DFT results

1. IGZO (P2/m, No. 10), Ga vacancy defect neighboring an Al atom occupying a Ga lattice site (Vac_Ga–Al_Ga), cation-ordered structure, total magnetic moment 0 μB for q = -1 and 1 μB for q = -2, metastable configuration at q = -1: HISS (remark: one charge is never the lowest (negative U); a lower electronic state was found; one vibration describes it poorly; such values missed their lab check) Huang-Rhys parameter for charge state -1, from the relaxed geometry of charge state -2 36, effective phonon energy ħΩ in charge state -1, along the -1/-2 configuration coordinate 73 meV, effective phonon energy ħΩ in charge state -2, along the -1/-2 configuration coordinate 37 meV
2. beta-silicon nitride, interstitial H neighboring a N vacancy defect (H_i–Vac_N), at the N site with 3 Si neighbors (average distance 1.73 Å), spin moment 0 μB in the +2 charge state and 1 μB in the +1 charge state: HISS (remark: one charge is never the lowest (negative U); one vibration describes it poorly; such values missed their lab check) Huang-Rhys parameter for charge state +2, from the relaxed geometry of charge state +1 33, effective phonon energy ħΩ in charge state +2, along the +2/+1 configuration coordinate 48 meV, Huang-Rhys parameter for charge state +1, from the relaxed geometry of charge state +2 20, effective phonon energy ħΩ in charge state +1, along the +2/+1 configuration coordinate 80 meV, PL FWHM (0 K, electron capture, initial charge +2) 0.46 eV, emission bandwidth at 0 K for hole capture by a center of charge +1 0.62 eV
3. α-quartz SiO2 (P3221), Hf on Si's site next to interstitial F, net spin 0 μB at charge +1 and 1 μB at charge 0, in a metastable form at charge +1: HISS (remark: the same atoms are lower as another defect; a lower electronic state was found; one vibration describes it poorly; such values missed their lab check) Huang-Rhys parameter for charge state +1, from the relaxed geometry of charge state 0 60, effective phonon energy ħΩ in charge state +1, along the +1/0 configuration coordinate 39 meV, Huang-Rhys parameter for charge state 0, from the relaxed geometry of charge state +1 190, effective phonon energy ħΩ in charge state 0, along the +1/0 configuration coordinate 26 meV, PL FWHM (0 K, electron capture, initial charge +1) 1.21 eV
4. cubic zinc(II) sulfide, S vacancy defect (Vac_S), spin-polarized, total moment 1 μB at charge state +1 and 0 μB at charge state 0: HSE06 (remark: one charge is never the lowest (negative U); one vibration describes it poorly; such values missed their lab check) Huang-Rhys parameter for charge state +1, from the relaxed geometry of charge state 0 130, effective phonon energy ħΩ in charge state +1, along the +1/0 configuration coordinate 9 meV, Huang-Rhys parameter for charge state 0, from the relaxed geometry of charge state +1 86, effective phonon energy ħΩ in charge state 0, along the +1/0 configuration coordinate 14 meV, PL FWHM (0 K, electron capture, initial charge +1) 0.25 eV
5. m-hafnium dioxide, Si atom occupying a Hf lattice site neighboring a Si atom occupying a Hf lattice site (Si_Hf–Si_Hf), spin magnetic moments of 0 and 1 μB in charge states -2 and -3, respectively, metastable in charge state -2: r2SCAN (remark: a lower electronic state was found; one charge is never the lowest (negative U); the pair isn't bound at some charges; one vibration describes it poorly; one charge would lose its carrier to a band; from an extrapolated curve; such values missed their lab check) Huang-Rhys parameter for charge state -3, from the relaxed geometry of charge state -2 58
6. alpha-Al2O3 (R-3c), F on O's site next to interstitial H, net spin 0 μB at charge +2 and 1 μB at charge +1, in a metastable form at charge +2: DD-r²SCAN (remark: one charge is never the lowest (negative U); the pair isn't bound at some charges; one vibration describes it poorly; such values missed their lab check) Huang-Rhys parameter for charge state +2, from the relaxed geometry of charge state +1 35, effective phonon energy ħΩ in charge state +2, along the +2/+1 configuration coordinate 144 meV, effective phonon energy ħΩ in charge state +1, along the +2/+1 configuration coordinate 72 meV, emission bandwidth at 0 K for hole capture by a center of charge +1 0.72 eV
7. HZO (Pc, No. 7), interstitial H neighboring a Mg atom occupying a Hf lattice site (H_i–Mg_Hf), spin-polarized, total moment 1 μB at charge state -2 and 0 μB at charge state -3: DD-r²SCAN (remark: one charge is never the lowest (negative U); a lower electronic state was found; the pair isn't bound at some charges; one vibration describes it poorly; such values missed their lab check) Huang-Rhys parameter for charge state -2, from the relaxed geometry of charge state -3 28, effective phonon energy ħΩ in charge state -2, along the -2/-3 configuration coordinate 84 meV, Huang-Rhys parameter for charge state -3, from the relaxed geometry of charge state -2 69, effective phonon energy ħΩ in charge state -3, along the -2/-3 configuration coordinate 43 meV